First-principles data

With r²SCAN, we obtain for Be15MnS16 (I-43m) a formation energy of -1.2 eV/atom. With r²SCAN, we obtain for NdRhZn (Pnma) a formation energy of -0.7 eV/atom. With r²SCAN, we obtain for Mo₄Nb₂W₃ (I4/mmm) a formation energy of -0.1 eV/atom. With r²SCAN+rVV10, we obtain for defect chalcopyrite Ga₂Te₄Zn (I4̄) a formation energy of -0.4 eV/atom.